DFT results

amorphous InGaZnO$_4$, O atom (bonded to 2 In and 1 Zn; 2.78 Å from the defect) at interstitial H (charge -1; as H on metal; nearest metals Ga at 1.6 Å, Zn at 1.7 Å, In at 2.9 Å, Zn at 3.0 Å and Zn at 3.5 Å)
functional: r2SCAN meta-GGA
remark: such values missed their lab check; a learned potential made the glass; usually not the lowest form at this charge; includes a lasting rearrangement of the glass
¹⁷O NMR quadrupolar coupling parameter C_Q: 5.50 MHz
electric-field-gradient (EFG) asymmetry η: 0.56

amorphous phase of In-Ga-Zn-O with 1:1:2 cation stoichiometry, O atom (neighbours Ga at 1.82 Å (which has 4 O), Ga at 1.86 Å (4 O), Ga at 2.26 Å (6 O); 3.68 Å from the defect) at an O vacancy holding one H (charge +1; as H on metal; the missing O was bonded to 1 In and 2 Zn; nearest metals Zn at 1.8 Å, In at 2.0 Å, Zn at 2.8 Å, Zn at 2.9 Å and Zn at 3.0 Å)
functional: r2SCAN meta-GGA
remark: such values missed their lab check; a learned potential made the glass
¹⁷O NMR quadrupolar coupling parameter C_Q: 5.41 MHz
electric-field-gradient (EFG) asymmetry η: 0.55

indium gallium oxide (amorphous, 1 In per 1 Ga), O atom (of a hydroxyl; neighbours Ga at 1.89 Å (which has 3 O), In at 2.16 Å (7 O); H at 0.980 Å; 0.98 Å from the defect) at an O vacancy holding two H (charge +2; as one H on metal and a hydroxyl; the missing O was bonded to 1 In and 2 Ga; nearest metals Ga at 1.6 Å, In at 2.1 Å, Ga at 2.7 Å, Ga at 3.0 Å and In at 3.2 Å)
functional: HSE06 on r2SCAN geometries
remark: such values missed their lab check; a learned potential made the glass; the sign means little, as η is near 1
¹⁷O NMR quadrupolar coupling parameter C_Q: 5.50 MHz
electric-field-gradient (EFG) asymmetry η: 0.88

amorphous phase of In-Ga-Zn-O with 2:1:1 cation stoichiometry, O atom (bonded to 3 In; 3.49 Å from the defect) at an O vacancy (charge 0; the missing O was bonded to 2 In and 2 Zn; nearest metals Zn at 1.6 Å, In at 1.9 Å, In at 2.2 Å, Zn at 2.4 Å and In at 3.5 Å)
functional: HSE06 on r2SCAN geometries
remark: such values missed their lab check; a learned potential made the glass
¹⁷O NMR quadrupolar coupling parameter C_Q: 4.44 MHz

indium gallium oxide (amorphous, 1 In per 5 Ga), O atom (of a hydroxyl; neighbours Ga at 1.87 Å (which has 5 O), In at 2.19 Å (5 O); H at 0.978 Å; 0.98 Å from the defect) at interstitial H (charge +1; as a hydroxyl; nearest metals Ga at 2.4 Å, Ga at 2.5 Å, In at 2.7 Å, Ga at 2.8 Å and Ga at 3.0 Å)
functional: r2SCAN meta-GGA
remark: such values missed their lab check; a learned potential made the glass
¹⁷O NMR quadrupolar coupling parameter C_Q: 6.33 MHz
electric-field-gradient (EFG) asymmetry η: 0.75